DFT results

Compound & Space group & System & Method & Remark & Result \\
\hline
PtPd2Cu & Cmcm & (110) surface, 10.8 Å film & GGA-PBEsol & doubtful & N(E) within ~0.2 eV of E$_F$ 1.421 states/eV per atom \\
Ag$_3$Pt$_3$Te$_8$ & No. 166 & - & TASK & - & N(E) within ~0.4 eV of E$_F$ 0.457 states/eV per atom \\
CsKPdH4 & I-4m2 & (100) surface, 9.1 Å film & GGA-PBEsol & - & surface energy σ 0.15 J m-2 \\
La$_8$Sb$_5$S$_3$ & No. 166 & - & r²SCAN+D3(BJ)-ATM & - & average volume per atom 31.2 Å³/atom \\
Bi$_2$Ni$_2$ZrMg(110) surface & No. 122 & 6.6 Å film & r²SCAN & - & surface energy σ 1.24 J m-2 \\
Zn$_6$CdMgS$_8$ & No. 111 & Bi incorporated on the Zn sublattice (site 1 of 3), 1 in 12 & DD-RSH-CAM & doubtful: the run may have ended in a false, metastable or unconverged electronic or spin state & calculated largest eigenvalue gap in the neighborhood of the Fermi level 2.074 eV; calculated energy separation between the highest filled and lowest empty states 0.000 eV \\
CdSnPAs & I212121 & Sb substituting for As, 1 in 8 & r²SCAN & - & substitutional energy 0.47 eV \\
GaInNi$_6$N & No. 216 & - & r²SCAN & - & average volume per atom 11.3 Å³/atom \\
Zn$_3$MgS$_4$(010) surface & No. 8 & 3.8 Å film & r²SCAN+D3(BJ) & - & electron affinity χ 2.93 eV \\
NiIr$_2$(001) surface & No. 62 & 15.8 Å film & r²SCAN & - & ⟨d$_{NN}$⟩ 2.560 Å; slab thickness between the outermost nuclei 14.26 Å; minimum nearest-neighbour distance 2.491 Å \\
Y4Co4Ga & C2/m & neutral Y vacancy (14-fold site), 27-atom cell, from the pure elements & r²SCAN & doubtful & defect formation enthalpy ΔH$_f$ 1.21 eV \\
Ni$_2$Fe$_3$Mn(110) surface & No. 99 & 4.0 Å film & HSE12s & doubtful: it includes the strain energy of another functional's geometry & surface energy σ 1.59 J m-2 \\